Computed values

Ba2PCl in R-3m, (10-10)-plane biaxial strain: -1.5% / PBEsol (remark: doubtful) / mean electronic relative permittivity 6.075 / long-wavelength refractive index (mean over directions) 2.465
tetragonal gamma-lithium aluminate / LDA / mean electronic relative permittivity 2.780 / long-wavelength refractive index (mean over directions) 1.667 / birefringence (extraordinary less ordinary index) -0.020; vs experiment: refractive index 1.6197 (γ, single crystal, at 633 nm, in the basal plane)
indium aluminum arsenide In2AlAs3 in P3m1, lattice parameters set to In2AlP3 values / PBEsol (remark: doubtful) / mean electronic relative permittivity 11.84 / long-wavelength refractive index (mean over directions) 3.441
ordered GaP0.5As0.5 in P3m1 / PBEsol (remark: doubtful) / mean electronic relative permittivity 11.71 / long-wavelength refractive index (mean over directions) 3.421